1. In5Te2Se2S (R3m), (11-20) surface, 4.2 Å film: HSE06 (remark: doubtful: it includes the strain energy of another functional's geometry) surface energy 0.1 J/m2